Formula, Case, Theory, Remark, Result
"Ge(100)-p(2×2) (clean, buckled dimers)", "surface Ge atom (bonded to 3 Ge, and to As of the adsorbate; 0.7 Å below the adsorbate-free surface's top heavy atom) beside intact adsorbed AsH3, surface concentration Γ = 0.78 nm⁻²", r2SCAN on r2SCAN+rVV10 geometries, "at best metastable, as a reacted form is lower", "atoms-in-molecules (AIM) charge on Ge in the ground state 0.05 e; Ge Bader charge (core-hole state, incl. hole charge) -0.17 e"
Ge_i in amorphous W₅₀Si₂₀N₃₀, "relaxed from the largest voids, site-averaged", DFT (r2SCAN), a learned potential made the glass, QB(Ge) at the TS of the lowest-Ea hop -0.14 e; volume of the Bader basin of Ge at the easiest hop's saddle 15.6 Å3; local moment on the Ge atom at the top of the lowest migration barrier 0 μB; shortest interatomic distance to Ge at the saddle point of the minimum-barrier jump 2.28 Å